DFT results

| crystal | case | method | remark | quadrupole coupling C_Q of ⁶⁷Zn [MHz] | field-gradient asymmetry η |
|---|---|---|---|---|---|
| am-InGaZnO4 | Zn atom (bonded to 6 O; 3.18 Å from the defect) at interstitial H (charge -1; as H on metal; nearest metals Ga at 1.7 Å, Zn at 1.7 Å, Zn at 2.8 Å, Ga at 3.1 Å and Zn at 3.2 Å) | r2SCAN meta-GGA | such values missed their lab check; a learned potential made the glass; usually not the lowest form at this charge | 15.9 | 0.62 |